DFT results

cuprous chromite (CuCrO2) (space group R-3m, rhombohedral) by PBEsol with ACBN0's U's → mean U of the most electronegative anion's p shell by ACBN0 5.6 eV